Computed values

At the r2SCAN+rVV10 level, Nb₂S₄Se₂W (space group Cm) shows a resistivity times mean free path along worst axis of 828 ×10⁻¹⁶ Ω m² and a spin polarisation of current of -2 %. According to r2SCAN, BiIn₃Mg₁₂ (space group P4/mmm) has a resistivity times mean free path along worst axis of 15.5 ×10⁻¹⁶ Ω m². According to r2SCAN, AuSb₂Se (space group Pmmm) has a resistivity times mean free path along worst axis of 10.8 ×10⁻¹⁶ Ω m². At the r2SCAN level, Ga₂RuSc₃ (space group P4/mmm) shows a resistivity times mean free path along worst axis of 18.7 ×10⁻¹⁶ Ω m². According to r2SCAN, Ni3Rh3S8 (space group R-3m) has a resistivity times mean free path along worst axis of 35.3 ×10⁻¹⁶ Ω m². According to r2SCAN, AgGaPd₅ (space group P4/mmm) has a resistivity times mean free path along worst axis of 15.6 ×10⁻¹⁶ Ω m². According to r2SCAN, AsRu₅Sc₆ (space group Immm) has a resistivity times mean free path along worst axis of 35.4 ×10⁻¹⁶ Ω m². According to r2SCAN, Hf3AuIn2 (space group P4/mmm) has a resistivity times mean free path along worst axis of 18.8 ×10⁻¹⁶ Ω m².